Computed values

formula	symmetry	functional	result	experiment
rutile TiO2	P42/mnm	r2SCAN with independent particles and HSE06's gap	ε_∞ (IPA) 5.99; ν_d 15.9; polarization-dependent absorption edge shift 0.06 eV; theoretical maximum solar cell efficiency for a film 500 nm thick 0.3 %; optical absorption coefficient α at 589 nm 0.00 per μm	electronic permittivity 7 (rutile, single crystal, direction not clearly stated)
double perovskite Cs₂NaScCl₆	Fm3̄m	r2SCAN+rVV10 with independent particles and HSE06's gap	ε_∞ (IPA) 2.93; ν_d 39.3; polarization-dependent absorption edge shift 0.00 eV; optical absorption coefficient α at 589 nm 0.00 per μm	-
AuPO₄	C2/c	r2SCAN+rVV10 with independent particles and HSE06's gap	ε_∞ (IPA) 3.84; ν_d 19.0; polarization-dependent absorption edge shift 0.13 eV; optical absorption coefficient α at 589 nm 0.00 per μm	-
Na₃VS₄	I4̄3m	an independent-particle absorption spectrum (r2SCAN+rVV10, shifted to HSE06's gap)	ε_∞ (IPA) 6.02; Δn(ω→0) in the IPA 0.000; independent-particle refractive index in the long-wavelength limit 2.45; polarization-dependent absorption edge shift 0.00 eV; calculated optical absorption edge minus bandgap 0.00 eV	-
ZnAlSbS	R3m	r2SCAN+rVV10 with independent particles and HSE06's gap	ε_∞ (IPA) 7.53; polarization-dependent absorption edge shift 0.94 eV; theoretical maximum solar cell efficiency for a film 500 nm thick 8.3 %; optical absorption coefficient α at 589 nm 1.44 per μm	-
chalcopyrite ZnSnAs₂	-	r2SCAN+rVV10 with independent particles and HSE06's gap	ε_∞ (IPA) 12.41; polarization-dependent absorption edge shift 0.00 eV; theoretical maximum solar cell efficiency for a film 30 nm thick 8.3 %; optical absorption coefficient α at 589 nm 12.18 per μm	electronic permittivity 13 (in the basal plane)
RbCuTiTe₃	C222₁	an independent-particle absorption spectrum (r2SCAN, shifted to HSE06's gap)	ε_∞ (IPA) 7.18; Δn(ω→0) in the IPA 0.319; independent-particle refractive index in the long-wavelength limit 2.68; polarization-dependent absorption edge shift 0.09 eV; calculated optical absorption edge minus bandgap 0.26 eV	-
RbScS₂	R3̄m	r2SCAN with independent particles and HSE06's gap	ε_∞ (IPA) 5.01; ν_d 12.8; polarization-dependent absorption edge shift 0.05 eV; theoretical maximum solar cell efficiency for a film 500 nm thick 0.4 %; optical absorption coefficient α at 589 nm 0.00 per μm	-
K₂Zn₃SiAs₄	C222	r2SCAN with independent particles and r2SCAN's gap	ε_∞ (IPA) 9.23; polarization-dependent absorption edge shift 0.05 eV	-
monoclinic GeAs	C2/m	r2SCAN with independent particles and optB86b-vdW's gap	ε_∞ (IPA) 18.35; polarization-dependent absorption edge shift 0.48 eV	-
MgTi₂Ir₂Sn₂	I4̄2d	an independent-particle absorption spectrum (r2SCAN, shifted to HSE06's gap)	ε_∞ (IPA) 17.32; Δn(ω→0) in the IPA 0.079; independent-particle refractive index in the long-wavelength limit 4.16; polarization-dependent absorption edge shift 0.00 eV; calculated optical absorption edge minus bandgap 0.15 eV	-
SnNb2O6	C2/c	r2SCAN+rVV10 with independent particles and HSE06's gap	ε_∞ (IPA) 6.04; polarization-dependent absorption edge shift 0.22 eV; theoretical maximum solar cell efficiency for a film 500 nm thick 10.2 %; optical absorption coefficient α at 589 nm 0.00 per μm	-